First-principles data

crystal & space group & functional & formation energy referenced to the R3 phases of NaCa2InBr6 and NaCd2InBr6 [meV per atom] \\
\hline
NaCaCdInBr6 & R3 & r2SCANh & 4.103 \\